| crystal | symmetry | case | functional | remark | substitutional energy [eV] |
|---|---|---|---|---|---|
| Ti₂Sn | P6₃/mmc, no. 194 | Si_Ti (11-fold site), site fraction 1/24 | r2SCAN+SOC | doubtful: it includes the strain energy of another functional's geometry | 1.74 |